monoclinic MgZnGe2Te6 [Pm] / PET-OMAD-S (machine-learned potential) (remark: doubtful: the cell and its end members may not have kept one structure) / alloy formation enthalpy from the Pm parent compounds MgGeTe3 and ZnGeTe3: 1.572 meV/atom